Simulation summary

According to PW91, a two-dimensional crystal of CCl$_4$OSc$_4$ has a density of states within about 0.4 eV of the Fermi level of 0.270 states/eV per atom.
According to rev-vdW-DF2, BaNbS3 [P63/mmc] (remark: doubtful: the average over energy may be far from the value at the Fermi level itself, and can even change the other way) has a density of states within about 0.4 eV of the Fermi level of 0.482 states/eV per atom.
At the DFT-LDA level, AgCd [R-3m] shows a density of states within about 0.4 eV of the Fermi level of 0.240 states/eV per atom.
At the r²SCAN+rVV10 level, AgC$_2$KMo$_2$ [P-6m2] shows a density of states within about 0.4 eV of the Fermi level of 0.617 states/eV per atom.
At the LDA+SOC level, WC-type NNb shows a density of states within about 0.4 eV of the Fermi level of 0.137 states/eV per atom.
At the DFT (PBE) level, a neutral cobalt-on-hafnium antisite defect (Co$_{\mathrm{Hf}}$) in C15 Co$_2$Hf (periodic cell with 24 atoms) shows a density of states within about 0.4 eV of the Fermi level of 1.314 states/eV per atom, a spin polarisation near the Fermi level of -43.82 %, a net spin moment of the cell of 14.28 μB and a largest spin moment on one atom of 1.228 μB.
According to DFT (PBE), a neutral platinum monovacancy (V$_{\mathrm{Pt}}$) (next to 8 Pt and 4 Sn) in GaPt$_6$Sn [P4/mmm] (periodic cell with 32 atoms) has a density of states within about 0.4 eV of the Fermi level of 0.485 states/eV per atom.
According to DFT (PBE), a neutral aluminum-on-cobalt antisite defect (Al$_{\mathrm{Co}}$) in Al$_4$CoCu$_2$Ir [Cmm2] (periodic cell with 32 atoms) has a density of states within about 0.4 eV of the Fermi level of 0.291 states/eV per atom.
At the optB88-vdW level, ordered TiGe$_{0.5}$Si$_{1.5}$ [C2] shows a density of states within about 0.4 eV of the Fermi level of 0.363 states/eV per atom.
According to DFT (PBE), a neutral tungsten monovacancy (V$_{\mathrm{W}}$) in Si$_6$TaW$_2$ [Fmmm] (periodic cell with 27 atoms) (remark: doubtful: the average over energy may be far from the value at the Fermi level itself, and can even change the other way) has a density of states within about 0.4 eV of the Fermi level of 0.282 states/eV per atom.
At the DFT (PBEsol) level, a neutral Ti-on-Al antisite (next to 8 Al, 3 Nb and 1 Ti) in TiNbAl6 [C2/m] (24-atom cell) shows a density of states within about 0.4 eV of the Fermi level of 0.375 states/eV per atom.
At the optB88-vdW level, Bi substituting for Se (site 1 of 2) in Pt2SSe2Te [Pm] (25% Bi) shows a density of states within about 0.4 eV of the Fermi level of 0.285 states/eV per atom.
According to DFT (PBEsol), Fe substituting for Ir in IrO2 [P42/mnm] (1 in 8) has a density of states within about 0.4 eV of the Fermi level of 0.480 states/eV per atom, a spin polarisation near the Fermi level of -3.56 %, a net spin moment of the cell of 0.966 μB and a largest spin moment on one atom of 0.907 μB.
At the optB88-vdW level, palladium at a substitutional site (Pd$_{\mathrm{Ag}}$) in Ag (3.7% Pd doping) (remark: doubtful) shows a density of states within about 0.4 eV of the Fermi level of 0.328 states/eV per atom.
At the r2SCAN meta-GGA level, tin at the aluminum position (Sn$_{\mathrm{Al}}$) (next to 6 Al and 6 Cu) in eta2-AlCu [C2/m] (6.67% Sn doping) shows a density of states within about 0.4 eV of the Fermi level of 0.197 states/eV per atom.
According to DFT (PBE), Ge$_2$Ni$_2$PdPtSi$_2$ [Pm] has a density of states within about 0.4 eV of the Fermi level of 0.324 states/eV per atom.
At the rev-vdW-DF2 level, bismuth at the tin position (Bi$_{\mathrm{Sn}}$) in α-OSn (on 1 of 16 sublattice sites) shows a density of states within about 0.4 eV of the Fermi level of 0.094 states/eV per atom.
At the r²SCAN+D3(BJ) level, phosphorus at the sulfur position (P$_{\mathrm{S}}$) (next to 3 Mo) in MoS$_4$Zr [P-6m2] (on 1 of 16 sublattice sites) shows a density of states within about 0.4 eV of the Fermi level of 0.226 states/eV per atom.
According to DFT (PBEsol), Co substituting for Mn (site 2 of 2) in Mn3AgN [C222] (1 in 18) (remark: doubtful) has a density of states within about 0.4 eV of the Fermi level of 0.789 states/eV per atom, a spin polarisation near the Fermi level of -4.57 %, a net spin moment of the cell of 2.705 μB and a largest spin moment on one atom of 2.524 μB.
According to DFT (PBE), zinc at the aluminum position (Zn$_{\mathrm{Al}}$) (next to 6 Al, 2 Cu and 4 Ni) in Al$_2$CuNi [P2/m] (on 1 of 16 sublattice sites) has a density of states within about 0.4 eV of the Fermi level of 0.366 states/eV per atom.
At the DFT (PBEsol) level, Hf$_2$N$_4$NbV [Pmm2] shows a density of states within about 0.4 eV of the Fermi level of 0.408 states/eV per atom.
According to DFT (PBE), a neutral platinum monovacancy (V$_{\mathrm{Pt}}$) in PtZn$_2$ [Fm-3m] (periodic cell with 24 atoms) has a density of states within about 0.4 eV of the Fermi level of 0.336 states/eV per atom.
At the DFT-LDA level, a neutral nitrogen self-interstitial (N$_{\mathrm{i}}$) in CN$_3$Zr$_4$ [C2/m] (periodic cell with 32 atoms) shows a density of states within about 0.4 eV of the Fermi level of 0.254 states/eV per atom.
According to DFT (PBEsol), cubic O$_3$Re (remark: doubtful: the k-mesh, or the interpolation on it, may be too coarse) has a density of states within about 0.4 eV of the Fermi level of 0.243 states/eV per atom.
According to r2SCAN meta-GGA, C$_2$HfTa [R-3m] has a density of states within about 0.4 eV of the Fermi level of 0.258 states/eV per atom.
According to r2SCAN meta-GGA, N substituting for C (next to 5 Al) in Al4Hf2C5 [C2/m] (1 in 15) has a density of states within about 0.4 eV of the Fermi level of 0.071 states/eV per atom.
At the PW91 level, a neutral hydrogen interstitial defect (H$_{\mathrm{i}}$) in CGe$_5$ [I-4m2] (periodic cell with 30 atoms) shows a density of states within about 0.4 eV of the Fermi level of 0.173 states/eV per atom.
At the vdW-DF level, a neutral La vacancy in LaMnSi2 [Cmcm] (32-atom cell) shows a density of states within about 0.4 eV of the Fermi level of 0.532 states/eV per atom, a spin polarisation near the Fermi level of -19.91 %, a net spin moment of the cell of 14.13 μB and a largest spin moment on one atom of 1.877 μB.
At the rVV10 level, a S(Br) center (site 1 of 2) in ordered RuCl₁.₅Br₁.₅ [Amm2] (doped with 8.33% sulfur) (remark: doubtful: the average over energy may be far from the value at the Fermi level itself, and can even change the other way) shows a density of states within about 0.4 eV of the Fermi level of 0.637 states/eV per atom.
At the DFT-LDA level, NbO$_2$ [Fddd] shows a density of states within about 0.4 eV of the Fermi level of 0.256 states/eV per atom.
At the r2SCAN meta-GGA level, hafnium at the niobium position (Hf$_{\mathrm{Nb}}$) in ordered Ta$_{0.5}$Nb$_{0.5}$C [P-6m2] (11.1% Hf doping) shows a density of states within about 0.4 eV of the Fermi level of 0.663 states/eV per atom.
According to DFT (PBE), Ni$_3$PtSi$_4$ [R3] has a density of states within about 0.4 eV of the Fermi level of 0.381 states/eV per atom.